PBEsol on HSE06 geometries gives a fluorine–carbon defect pair (F_i–C_i) in diamond cubic silicon (charge 0, spin 1/2, about Cs symmetry, nucleus: Si with 1 C at 1.87 Å and 3 Si at 2.32 to 2.47 Å, 1.87 Å from the atom with the most spin) (remark: sensitive to the k-mesh; the isotropic part lacks core polarization) a ²⁹Si Fermi contact term of 12.7 MHz and an axial spin-dipolar term b of the ²⁹Si A-tensor (A∥ = a_iso + 2b) of 0.83 MHz.